Calculated properties

PdFe in No. 221
functional: optB86b-vdW
remark: not the ground state
density of states N(E) averaged over approximately E<sub>F</sub> ± 0.2 eV: 1.456 states/eV per atom
⟨v<sub>F</sub>⟩: 2.748 10⁵ m/s
spin polarization near the Fermi level: -85.99 %
elastic constant C<sub>11</sub>: 124.0 GPa
elastic constant C<sub>12</sub>: 195.3 GPa
elastic constant C<sub>44</sub>: 75.28 GPa

Cs2TeO2F4 in I4/mmm
functional: LDA
effective mass of electrons: 0.85 m0

Ba<sub>6</sub>NiAu in No. 163, applied [1-100]–[0001] shear of +0.75%
functional: r2SCAN
density of states N(E) averaged over approximately E<sub>F</sub> ± 0.4 eV: 0.911 states/eV per atom
elastic strain energy: 0.059 meV per atom
τ: 0.049 GPa

P<sub>3</sub>Cl<sub>14</sub>Br in No. 87
functional: HSE06
mean atomic volume: 28.5 Å3/atom

Ca<sub>2</sub>Sr<sub>2</sub>SiGe in No. 115
functional: PBEsol
incompressibility: 34 GPa

BaMgAg<sub>2</sub>Nb<sub>2</sub>O<sub>8</sub> in No. 147
functional: r2SCAN
mean atomic volume: 14.6 Å3/atom

C<sub>14</sub>H<sub>14</sub>N<sub>4</sub>O<sub>6</sub> in No. 2, pressurized to 1.5 GPa
functional: HSE06+D3(BJ)
calculated electronic band gap: 3.46 eV

CdZn<sub>5</sub> in No. 189
functional: PET-OMat-S (machine-learned potential)
mean atomic volume: 16.4 Å3/atom

HfTi<sub>7</sub>O<sub>16</sub> in No. 1, uniaxial strain ε = +2% along [001]
functional: r2SCAN
first-shell Ti bond distance (max.): 2.116 Å
average lateral strain: -0.744 %

CdGePSb in No. 7, P1 ordering, 50% unlike pairs
functional: MACE-MPA-0+D3(BJ) (machine-learned potential)
mean atomic volume: 26.1 Å3/atom

NaLi<sub>2</sub>MoO<sub>4</sub> in No. 121
functional: MN15-L
net spin moment: 0.12 μB per atom

VRhCoIr in Pmmm
functional: PBEsol+DMFT
largest long-lived d-shell local moment in the paramagnetic state: 0.207 μB
largest instantaneous d-shell magnetic moment: 1.824 μB
m*/m<sub>band</sub>: 1.284

NbMnRuGa in No. 216, biaxially strained by -1.5% in the (001) plane
functional: TM
density of states N(E) averaged over approximately E<sub>F</sub> ± 0.2 eV: 0.820 states/eV per atom
⟨v<sub>F</sub>⟩: 2.054 10⁵ m/s
spin polarization near the Fermi level: -89.00 %
highest spin moment of any atom: 0.997 μB

Ni<sub>5</sub>S in No. 12
functional: PBEsol
remark: without LO-TO splitting
top zone-centre optical mode: 399 cm^-1

ordered SnZnSe0.25S0.25Te1.5 in P-1
functional: r2SCAN
density of states N(E) averaged over approximately E<sub>F</sub> ± 0.4 eV: 0.237 states/eV per atom

Ru<sub>6</sub>Cu<sub>2</sub>IrCo<sub>6</sub> in No. 8, uniaxial strain ε = -1.6% along [001]
functional: HSE06
remark: not the ground state
calculated electronic band gap: 0.00 eV

Ti<sub>5</sub>Co<sub>2</sub> in No. 15, uniaxial strain ε = -2% along [010]
functional: r2SCAN
a-axis lattice constant: 13.77 Å
lattice parameter b: 5.466 Å
c lattice constant: 5.670 Å
mass density: 5.570 g/cm3
average nearest-neighbour interatomic distance: 2.326 Å
minimum first-shell distance around Co: 2.296 Å

LiTiPO in No. 51
functional: PBEsol+DMFT
calculated electronic band gap: 0.00 eV

Ba<sub>2</sub>ZnMoO<sub>6</sub> in No. 225
functional: LDA
mean atomic volume: 12.8 Å3/atom

ErHf<sub>2</sub>Ga<sub>4</sub> in No. 139
functional: PBEsol
net spin moment: 0.37 μB per atom

La<sub>4</sub>AlSiNO<sub>8</sub> in No. 14
functional: HSE06
softest optical mode frequency at q = 0 (negative if unstable): 66.96 cm^-1

PtNi in No. 166, spins antiparallel between neighbouring (0001) planes
functional: r2SCAN
net spin moment: 0.00 μB per atom
lab value: PtNi (disordered, Fm-3m): saturation moment per atom 0.25 μB (disordered, vibrating sample magnetometer)

YRuZn<sub>4</sub> in No. 216
functional: rVV10
calculated electronic band gap: 0.00 eV

Sc<sub>4</sub>Ta<sub>3</sub>NbO<sub>16</sub> in No. 5
functional: MACE-MPA-0 (machine-learned potential)
mean atomic volume: 12.0 Å3/atom